HSE06 run on SrGa2Cl8 [No. 13] finished: theoretical Eg^dir = 5.70 eV, bandgap calculated with spin–orbit coupling (SOC) = 5.69 eV
GW (G0W0 from r2SCAN) run on TiSnO4 [No. 65] finished: theoretical Eg^dir = 3.67 eV, spectral weight of the quasiparticle peak at the VBM = 0.74, Z_CBM = 0.76, bandgap calculated with spin–orbit coupling (SOC) = 3.67 eV, theoretical lowest direct energy gap with spin–orbit effects = 3.67 eV